DFT results

trigonal B3N2P [P3m1, trigonal], (11-20)-oriented surface, 6.9 Å slab / GGA-PBE / CBM depth below vacuum: 4.4 eV
Ba4Sr, (100) surface slab, film thickness ~11 Å, {210}-oriented with respect to the parent cubic axes, La in place of the outermost Ba / PW91 / mean density of states in a window of roughly ±0.2 eV centred on EF: 1.730 states/eV per atom
monoclinic FeCo4 [C2/m, monoclinic] / MEAM (force field) / average volume per atom: 11 Å³ per atom
tetragonal Ba2HfTaO6 [P4/mmm, tetragonal], P-on-O substitution (next to 1 Hf and 1 Ta), 1 out of 18 / GGA-PBE / lattice constant a: 4.164 Å / c-axis length: 8.707 Å / doped-site bond distance d_avg, averaged over the 2 nearest neighbours: 2.350 Å / atomic volume change ΔΩ/Ω0: 4.618 %